Computed values

PdGeTe (F-43m, cubic) by SevenNet-l3i5 (machine-learned potential) => C11 91.66 GPa, C12 74.09 GPa, C44 -16.33 GPa
Ti (Fm-3m, cubic) by PET-OMAD-S (machine-learned potential) => C11 87.37 GPa, C12 103.5 GPa, C44 50.33 GPa, largest normal-mode wavenumber at the simulation cell's Brillouin-zone center 190.2 cm-1
Ba2BN2I (R-3m) by PET-OMAD-S (machine-learned potential) => C11 60.87 GPa, C12 32.34 GPa, C13 24.37 GPa, C33 54.42 GPa, C44 -4.01 GPa
Cu3AuPd2 (P4/mmm, tetragonal) by EAM (force field) => C11 121.8 GPa, C12 145.0 GPa, C13 130.2 GPa, C33 165.1 GPa, C44 69.07 GPa
TaVSi (P4/nmm, tetragonal) by PET-OMAD-S (machine-learned potential) (remark: doubtful: the cell is unstable against strain in DFT) => C11 183.1 GPa, C12 225.2 GPa, C13 99.48 GPa, C33 379.3 GPa, C44 61.16 GPa
Sn3NiCa (I4mm, tetragonal) by MACE-MPA-0 (machine-learned potential) => C11 81.98 GPa, C12 39.18 GPa, C13 48.61 GPa, C33 86.30 GPa, C44 -0.72 GPa
ordered Mg0.25Cd0.5Zn0.25 (Fm-3m, cubic) by PET-OMAD-S (machine-learned potential) (remark: doubtful: the cell is unstable against strain in DFT) => C11 45.93 GPa, C12 60.64 GPa, C44 10.57 GPa
Ni2Cu2Ti (I4/mmm, tetragonal) by DFT-PBEsol (remark: doubtful: the cell is unstable against strain in DFT) => C11 152.1 GPa, C12 217.1 GPa, C13 149.1 GPa, C33 284.0 GPa, C44 95.86 GPa
ordered RuSi0.5Ge1.5 (P3m1, trigonal) by DFT-PBEsol (remark: doubtful: the cell is unstable against strain in DFT) => C11 185.4 GPa, C12 126.8 GPa, C13 65.52 GPa, C33 121.4 GPa, C44 -71.92 GPa
AuCsBr6 (R-3, rhombohedral) by PET-MAD-S 1.6 (machine-learned potential) (remark: doubtful: the cell is unstable against strain in DFT) => C11 15.36 GPa, C12 9.50 GPa, C13 5.94 GPa, C33 26.49 GPa, C44 0.84 GPa
In3BP3As (R3m) by GFN1-xTB (tight binding) => C11 65.49 GPa, C12 71.49 GPa, C13 56.84 GPa, C33 144.2 GPa, C44 13.66 GPa
K2InF5 (P4/mmm) by DFT-PBEsol (remark: doubtful: the cell is unstable against strain in DFT) => C11 31.47 GPa, C12 4.12 GPa, C13 6.80 GPa, C33 111.3 GPa, C44 -6.92 GPa